Simulation summary

Hf2WPt in P4/mmm was studied in RPA@r2SCAN, where its formation energy per atom equals -0.53 eV/atom.
Within WC, MnSn4 in Fmmm (remark: doubtful: it includes the strain energy of another functional's geometry) is found to have a formation energy per atom of 0.04 eV/atom.